First-principles data

We ran RPBE//r²SCAN+rVV10 on the etch step *Al + *NH2 + HF(g) + NH3(g) → *Al-F + NH3(g) + NH3(g) (HF turning NH2 into NH3, with NH3 as the proton's relay) on AlN(10-10), with one NH2 on each top Al and one H on each top N (0.93 nm² cell) (remark: not checked against measurements; includes a rearrangement after desorption) and found that its desorption energy of both gaseous products is -1.15 eV.